{"formula": "P-decorated Σ3 (112)[1-10] coherent twin boundary of bcc Mo", "case": "substituted for Mo, areal solute concentration 1.37 atoms/nm²", "xc": "r2SCAN meta-GGA", "shortest P-Mo distance [Å]": 2.58, "Bader charge of the P solute [e]": -1.05, "expansion normal to the boundary, relative to the clean one [Å]": -0.05}